DFT results

Calculations on AlAuLi₂As₂ (R3m, rhombohedral) with r2SCAN+D3(BJ) yield a theoretical E_gap of 0.00 eV.

Calculations on neutral Nb on the Ta site (Nb_Ta) in NbTaN (P31m, trigonal) (calculated in a cell of 27 atoms) with DFT-PBE yield a mean outward displacement of first-shell atoms from the defect site of 0.008 Å and a maximum host-atom displacement of 0.014 Å.